{"compound": "zinc metavanadate (ZnV2O6)", "space_group": "#60", "system": "neutral zinc vacancy (Vac(Zn)), under zinc-rich conditions", "method": "r2SCAN meta-GGA", "E_f [eV]": 6.33}
{"compound": "dizirconium silicide (Zr2Si)", "space_group": "#140", "system": "neutral zirconium vacancy (V(Zr)), under zirconium-rich conditions", "method": "r2SCAN meta-GGA", "E_f [eV]": 4.52}